## the aqueous conversion of [Ru(NH3)6(H2O)]⁴⁺ (capped trigonal prismatic, singlet) to [Ru(NH3)6]⁴⁺ (octahedral, triplet), balanced by liquid water
r2SCAN-D4/SMD//B3LYP-D4 with no outer waters results
remark: not checked against measurements
ΔG° at 25 °C: -2.5 kJ/mol

## reaction ZrCpCl2* + Al(CH3)2Cl2* → Zr(CH3)CpCl2* + Al(CH3)Cl2* on Al-terminated D023-ZrAl3(110)
rev-vdW-DF2 results
remark: this method puts whole depositions too far uphill
ΔE_rxn (species adsorbed separately): 0.05 eV

## adsorbate-free GaN(10-10), ordered monolayer of the carboxylic acid C7HF5O2 (R-COOH → RCOO* + H*, R = pentafluorophenyl, H* on a surface anion), 3.04 molecules per nm², 1 per cell
optB88-vdW on rev-vdW-DF2 geometries results
remark: this kind of calculation missed its lab check; such changes were mostly too negative
vacuum level shift ΔE_vac on coating, excluding band bending: -0.36 eV

## Al-doped wurtzite CdSe (P6₃mc) with Al on 1.39% of the Cd sites (2.4×10²⁰ cm⁻³), periodic array of neutral dopants, at the undoped r2SCAN+rVV10 lattice, no spin-orbit coupling
DFT-r2SCAN results
remark: not checked against measurements
height of the Fermi level above the conduction band bottom in the undoped crystal with the same free-electron density and a uniform neutralising background: 0.815 eV

## amorphous indium-zinc oxide (2:1 In:Zn), O atom (bonded to 4 In at 2.05 to 2.23 Å), defect-free, quenched sample 8
DFT-r2SCAN results
remark: such values missed their lab check; a learned potential made the glass; the sign means little, as η is near 1
¹⁷O C_Q: 1.85 MHz
EFG asymmetry parameter η: 0.94

## cubic Mo (molybdenum) in Im-3m, #229, interstitial O paired with Si substituting for Mo, 108-site supercell, 2.76 Å apart, sharing no host neighbours, O beside 5 Mo
PBEsol on rescaled r2SCAN geometries results
remark: not checked against measurements; the interaction reaches far, so further shells and periodic images may matter
Eb (positive if bound): 0.206 eV

## diamond cubic Si in Fd-3m, Bi on Si's site next to Bi on Si's site, net spin 0 μB at charge +2 and 1 μB at charge +1
DD-r2SCAN results
remark: one charge is never the lowest (negative U); the pair isn't bound at some charges; other motions may carry the capture; such barriers missed their lab check, and real ones can be far lower
Marcus activation energy for electron capture by the defect in charge state +2: 1.94 eV

## CH3OH adsorbed on Ru(0001) precovered with 3.1 Me-amd per nm², 1.59 nm² cell, Me-amd: N,N'-dimethylacetamidinate
rev-vdW-DF2 results
length of the C–H bond in the adsorbed state: 1.10 Å
length of the C–O bond in the adsorbed state: 1.43 Å
length of the O–H bond in the adsorbed state: 0.97 Å

## cubic ordered In0.25Al0.75As in P-43m, #215, titanium interstitial (Ti_{i}), an ordered alloy
DFT-r2SCAN results
distance between Ti and its nearest neighbor As in the +4 charge state: 2.43 Å
distance between Ti and its nearest neighbor As in the +3 charge state: 2.43 Å
distance between Ti and its nearest neighbor Al in the +2 charge state: 2.69 Å
distance between Ti and its nearest neighbor Al in the +1 charge state: 2.65 Å

## clean Au(111) surface, surface Au atom (bonded to 9 Au, and to Cl of the adsorbate; level with the adsorbate-free surface's top heavy atom; one of 3 alike) beside the adsorbed product of the step SiH2Cl2 → SiH2Cl* + Cl*, coverage 0.86 per nm²
r2SCAN+rVV10 results
remark: the real surface's full reconstruction is left out; the product may have lower forms
lower end of the Au–Au bond-length range: 2.80 Å
longest Au–Au bond length: 3.19 Å
gold–chlorine bond distance to the adsorbate: 2.64 Å

## monoclinic As2Se3 (arsenic triselenide) in C2/m, #12, selenium-site bismuth (BiSe), on the 4i site with 3 As neighbours at a mean 2.58 Å
r2SCAN+rVV10 with HSE06 band edges results
remark: this method missed its lab check
lowest stable charge state: -1 e

## amorphous In-Ga oxide (In:Ga = 1:5), O atom (bonded to 3 Ga; 3.15 Å from the defect) at an O vacancy (charge +2; the missing O was bonded to 1 In and 2 Ga; nearest metals In at 2.3 Å, Ga at 2.5 Å, Ga at 2.9 Å, Ga at 3.1 Å and Ga at 3.3 Å)
HSE06 on r2SCAN geometries results
remark: such values missed their lab check; a learned potential made the glass; includes a lasting rearrangement of the glass
¹⁷O C_Q: 6.31 MHz

## MgSiO3 in non-crystalline form, one Kr atom, at one cell's lowest site, centred 2.61 Å from the nearest atom of the undisturbed glass, closest contact Kr to Mg 2.64 Å, at rest
r2SCAN+rVV10 results
remark: a learned potential made the glass; bonds of the glass change
ω_harm of the guest (highest mode, fixed host): 160 1/cm
2nd highest harmonic normal-mode frequency of the gas species with the glass network fixed: 120 1/cm
ω_harm of the guest (3rd highest mode, fixed host): 100 1/cm

## metathesis reaction RuCl4 + Al(C2H5)3 → Ru(C2H5)Cl3 + Al(C2H5)2Cl in the gas phase
ωB97M-V//ωB97X-D3(BJ) (ωB97X-V for some structures) results
remark: not checked against measurements; a ground state's spin is unsure; part of the path wasn't followed, so the barrier may be higher
enthalpy barrier at 298 K for the singlet channel relative to the free reactants: -36.1 kJ/mol

## interstitially incorporated Ga in amorphous W2C, relaxed from the largest voids, mean over sites
RPBE on r2SCAN geometries results
remark: not checked against measurements; a learned potential made the glass; an estimate, as the glass settled further at some sites
E_sol vs. bulk Ga: 1.13 eV

## F interstitial in an amorphous In-Zn mixed oxide (In:Zn = 1:3 by moles of metal)
HSE06 (relaxed in HSE06) results
remark: a learned potential made the glass; not checked against measurements; a lower hop is often missed; one hop doesn't show how mobile it is
σ over sites of the minimum single-hop migration barrier, F at q = -1: 0.37 eV

## gas-phase ligand exchange via proton transfer Ga(CH3)3 + (CH3)3CNH2 → Ga((CH3)3CNH)(CH3)2 + CH4
ωB97X-D3(BJ) results
interatomic distance R(Ga-N) of the newly created bond in the first product: 1.83 Å
Mayer bond order (MBO) of the newly formed Ga–N bond in the first product: 1.18
Hirshfeld atomic charge of gallium in product 1: 0.50 e
length of the newly formed H–C bond in the second product: 1.10 Å
Mayer bond index for the H-C bond formed in the second product: 1.00

## BN in F-43m, N on B's site, charge -1, spin 1/2, about Cs symmetry, nucleus: B with 4 N at 1.51 to 1.59 Å, 1.51 Å from the atom with the most spin
r2SCAN on HSE06 geometries results
boron-11 quadrupole coupling constant (QCC): -0.86 MHz
∫(ρ↑ − ρ↓) dV over the atom's Voronoi cell: -0.005 electrons

## thermal atomic layer deposition of MoSi2 from MoOCl4 followed by SiH4 and then H2 on the Mo/Si-terminated (110) surface of tetragonal MoSi2, doses: 10 Pa for 2 s then 100 Pa for 10 s then 100 Pa for 10 s, with 5 s purges
a mean-field microkinetic model on rev-vdW-DF2 (worse than guessing on published processes) results
remark: this model missed its lab check; some by-products' volatility is assumed; no growth of MoSi2, with solid SiO2 favoured; that may be false, as this functional puts deposition too far uphill; the amount may depend on the film's assumed reach
net Mo atom uptake per ALD cycle at 300 °C: 0.00 atoms/nm²
net Si atom uptake per ALD cycle at 300 °C: 0.00 atoms/nm²

## a Si dangling bond (backed by three Si) with added Br near the interface of HfO2 on Si(001), 0.6 Å into the Si from interface 1, the upper (001) face of Si against HfO2
DFT-HSE06 results
remark: one site in one model; the site was built around H, so may be tight; a lower structure may be missing; not checked against measurements
passivation energy relative to Br2 molecules (negative if exothermic) with the Fermi level at Si midgap: -1.04 eV
passivation energy with HBr, releasing 1/2 H2 (negative if exothermic, Fermi level at Si midgap): -0.49 eV

## unsupported (001) nanosheet of 3 cation layers taken from the Pbcn polymorph of SnO2 (isostructural with α-PbO2), indexed on a 4.7 × 5.7 × 5.2 Å cell, bare
HSE06 on r2SCAN+rVV10 geometries results
remark: this method missed its lab check; the k-mesh can miss a band edge
average bulk-referenced IP of the two surfaces: 9.24 eV

## an extra Y atom in organosilicate glass (SiCOH) with CH2 as a quarter of its bridges, charge +2, Fermi level at mid-gap, mean over cells' lowest sites
HSE06 on r2SCAN geometries results
remark: not checked against measurements; the glass is a bond-switching model
E_sol (ref. free Y atom): -2.97 eV

## aqueous cleavage of the Si-C bond of SiH-CH2 at a corner of the cage Si4(CH2)6, whose other corners bear H (a cluster model of SiC) by water, 3 further explicit waters, in pure water, an alternative to the lowest path found, direct path with no adduct
LC-ωPBE-D3(BJ)/SMD//B3LYP-D4 results
remark: this method missed its lab check
activation free energy at 25 °C (largest rise from the reactants or any earlier minimum): 236.4 kJ/mol

## hexagonal WC (tungsten carbide) in P-6m2, #187, WC-type structure, in compression along [0001], other stresses relaxed
DFT-r2SCAN results
transverse strain ε_[2-1-10] under an applied compressive strain of 12%: 2.9 %
transverse strain ε_[2-1-10] under an applied compressive strain of 14%: 3.6 %
transverse strain ε_[2-1-10] under an applied compressive strain of 16%: 4.5 %
transverse strain ε_[2-1-10] under an applied compressive strain of 18%: 5.9 %
transverse strain ε_[2-1-10] under an applied compressive strain of 19%: 7.2 %
transverse strain ε_[2-1-10] under an applied compressive strain of 20%: 8.6 %

## the reaction SiH2I2* → SiHI2* + H* on Si-terminated CoSi2(111) precovered with 6.3 I per nm², 1.12 nm² cell
rev-vdW-DF2 results
remark: not checked against measurements; the layer rearranges into a lower form than its reference; the layer has a lower arrangement that the search missed
ΔE_rxn (species adsorbed separately): -0.05 eV

## Ru2Al3 in I4/mmm, free-standing 0.92 nm diameter [100] nanowire, 15 atoms per repeat, as Al9Ru6
DFT-r2SCAN results
remark: not checked against measurements
energy ΔE above the bulk crystalline phase (T = 0 K): 0.958 eV/atom
effective surface energy γ_eff at 0 K (excess energy per nominal area): 2.60 J/m²

## the gas-phase dissociation P(SiMe3)Cl2⁻ → P(SiMe3)Cl + Cl⁻
ωB97M-V//ωB97X-D3(BJ) results
remark: not checked against measurements
D(0 K): 1.06 eV

## α-cristobalite SiO2(101) with 4.9 single silanols per nm², band of the Si-O stretch of O bonded to Hf and Si (mixed with the Hf-O stretch of O bonded to Hf and Si; one mode per cell) at the reacting site before the step O-Hf(OMe)3* → O-HfH(OMe)2* + H2C=O (earlier: Hf(OMe)4 monomer binds at O-H and loses OMe as MeOH), 1.6 nm² cell
rev-vdW-DF2 results
remark: such values missed their lab check in r2SCAN+rVV10
harmonic frequency: 1009 1/cm

## La2O3(0001) (hexagonal, hydroxylated, 10.0 OH/nm²), C atom (in C6H16HfN2; bonded to 3 H and N; one of 2 alike) of the adsorbed product of the step O-H* + O-Hf(NEtMe)3* → (O)2Hf(NEtMe)2* + HNEtMe (earlier: Hf(NEtMe)4 binds at O-H and loses NEtMe as HNEtMe), coverage 0.83 per nm²
r2SCAN ΔSCF on r2SCAN+rVV10 geometries results
remark: not checked against measurements; one of several forms of this termination; the surface is metastable, as it has a lower form; the product may have lower forms
ΔBE_initial(C 1s) vs. C bonded to 3 H and N in gas-phase Hf(NEtMe)4, 4-atom mean: -0.96 eV

## amorphous indium-gallium oxide (3:1 In:Ga), In atom (bonded to 6 O at 2.10 to 2.36 Å) (the 3rd highest in coupling of 3 such), defect-free, quenched sample 8
HSE06 on r2SCAN geometries results
remark: such values missed their lab check, which had only other elements; a learned potential made the glass
¹¹⁵In C_Q: -199 MHz

## Ir(111), with a quarter layer of O in fcc hollows (2×2), surface O atom (bonded to Ir, and to Si of the adsorbate; 0.8 Å above the adsorbate-free surface's top heavy atom) beside reacted SiBr4 (split into Br2Si (on Ir and O) and 2 × Br (on Ir)), coverage 0.98 per nm²
r2SCAN on r2SCAN+rVV10 geometries results
remark: other products may be lower
initial-state Bader charge of O (no core hole): -1.28 e
O Bader charge (core-hole state, incl. hole charge): -0.84 e

## LaF3(0001), reaction La(acnac)* + F* + Hacnac(g) → La(acnac)2* + HF(g) (acnac = 4-iminopent-2-en-2-olate) at a top La atom (originally bonded to 9 F), 1.33 nm² cell
HSE06-D3(BJ)//r2SCAN+rVV10 results
remark: not checked against measurements; a state may be metastable
reaction energy for uptake of the ligand: 0.38 eV